hBN with C on B(0,0) N(-1,-2)
functional: ΔSCF with r2SCAN
triplet excitation energy: 1.86 eV